{"formula": "Pd3PtSiGe3", "sg": "Imm2, #44", "xc": "PBE", "formation energy [eV per atom]": -0.42}
{"formula": "LaIr2As2", "sg": "P4/nmm, #129", "xc": "PBE", "formation energy [eV per atom]": -0.79}
{"formula": "InGaSb2", "sg": "Cm", "xc": "r²SCAN", "remark": "doubtful: it includes the strain energy of another functional's geometry", "formation energy [eV per atom]": -0.20}
{"formula": "In2GaAlSe6", "sg": "R3", "xc": "r²SCAN", "formation energy [eV per atom]": -0.67}
{"formula": "PtNiSi2", "sg": "Pmn21", "xc": "WC", "formation energy [eV per atom]": -0.60}
{"formula": "ordered W0.5Mo0.5N", "sg": "I4mm, #107", "xc": "PET-OMat-S (machine-learned potential)", "formation energy [eV per atom]": -0.23}
{"formula": "Zr3WRu2Si3", "sg": "Amm2, #38", "xc": "PET-MAD-S 1.6 (machine-learned potential)", "formation energy [eV per atom]": -0.88}
{"formula": "PdAg2", "sg": "Immm, #71", "xc": "AM05", "remark": "doubtful: it includes the strain energy of another functional's geometry", "formation energy [eV per atom]": -0.02}
{"formula": "Cs3LaLu2S6", "sg": "C2/m, #12", "xc": "PBE+D3(BJ)", "remark": "doubtful: it includes the strain energy of another functional's geometry", "formation energy [eV per atom]": -1.99}
{"formula": "Ti2V2SiGe3", "sg": "Fmm2, #42", "xc": "PET-OMat-S (machine-learned potential)", "formation energy [eV per atom]": -0.32}
{"formula": "KCo2In9", "sg": "P6/mmm, #191", "xc": "MACE-MPA-0 (machine-learned potential)", "formation energy [eV per atom]": -0.06}
{"formula": "Ba5SrPbSnO2", "sg": "P4/mmm, #123", "xc": "SevenNet-0+D3(BJ) (machine-learned potential)", "formation energy [eV per atom]": -1.53}
{"formula": "NaAgCO3", "sg": "P63/mmc", "xc": "MACE-MPA-0+D3(BJ) (machine-learned potential)", "formation energy [eV per atom]": -1.38}
{"formula": "ordered PtS0.5Se1.5", "sg": "P3m1, #156", "xc": "SevenNet-0 (machine-learned potential)", "remark": "doubtful: it includes the strain energy of another functional's geometry", "formation energy [eV per atom]": -0.33}
{"formula": "PtPdCo2Si2Ge2", "sg": "Pm", "xc": "LDA", "remark": "doubtful: it includes the strain energy of another functional's geometry", "formation energy [eV per atom]": -0.52}
{"formula": "CdHg5S5Se", "sg": "P3m1", "xc": "PBEsol", "remark": "doubtful", "formation energy [eV per atom]": -0.25}
{"formula": "As2Sb2SeTe4S", "case": "sheet", "xc": "PBEsol", "formation energy [eV per atom]": -0.05}
{"formula": "Cr3Si-type Nb3Sb", "xc": "r²SCAN", "formation energy [eV per atom]": -0.36}
{"formula": "Mg2CdHg2S2Te3", "sg": "Cm, #8", "xc": "SevenNet-0 (machine-learned potential)", "formation energy [eV per atom]": -0.57}
{"formula": "YCoNi3B", "sg": "C222", "xc": "PBEsol", "formation energy [eV per atom]": -0.46}
{"formula": "BaSr2ZrTi2O9", "sg": "P-3m1, #164", "xc": "PBE", "remark": "doubtful: it includes the strain energy of another functional's geometry", "formation energy [eV per atom]": -3.14}
{"formula": "1T-titanium diselenide", "sg": "P-3m1, #164", "xc": "PET-MAD-S 1.6 (machine-learned potential)", "remark": "doubtful: it includes the strain energy of another functional's geometry", "formation energy [eV per atom]": -1.29}
{"formula": "Sc2Se2Te", "sg": "I-4m2, #119", "xc": "PBE", "remark": "doubtful: it includes the strain energy of another functional's geometry", "formation energy [eV per atom]": -1.37}
{"formula": "9R-zinc sulfide", "xc": "PBE", "remark": "doubtful: it includes the strain energy of another functional's geometry", "formation energy [eV per atom]": -0.81, "experiment": "ZnS (β, F-43m): formation enthalpy -203 kJ/mol"}